| compound | symmetry | system | theory | remark | result |
|---|---|---|---|---|---|
| ordered Ba0.5Sr0.5O | P-6m2, #187 | (11-20) face, d_slab = 9.1 Å | r2SCAN+D3(BJ) | - | ionization potential 2.18 eV |
| Ti2Ir2NiCuAl2 | P-4m2, #115 | neutral Ti-on-Cu antisite (Ti_{Cu}), calculated in a cell of 32 atoms | r2SCAN+rVV10 | - | density of states within about 0.4 eV of the Fermi level 0.644 states/eV per atom; spin polarisation near the Fermi level -5.56 %; net spin moment of the cell 3.345 μB; largest spin moment on one atom 1.107 μB |
| TmAl2 | Fd-3m | neutral Tm vacancy, 24-atom cell | HSE12s | doubtful: the cells may be in different spin or electronic states, so their differences needn't come from the stated change | density of states within about 0.4 eV of the Fermi level 0.400 states/eV per atom; spin polarisation near the Fermi level -2.03 % |
| Sr2Zn3Al4Si | P-4m2 | neutral Zn interstitial, 30-atom cell | r²SCAN | - | density of states within about 0.4 eV of the Fermi level 0.287 states/eV per atom |